Simulation summary

Crystal; Case; Method; Remark; On-site force constant of Ba (softest direction) [eV/Å²]; On-site force constant of Ba (intermediate direction) [eV/Å²]; On-site force constant of Ba (stiffest direction) [eV/Å²]
AlN; Ba dopant on an Al site (Ba_Al), charge -1; HSE; from a small supercell, whose images affect the defect strongly; 16.1; 16.1; 18.0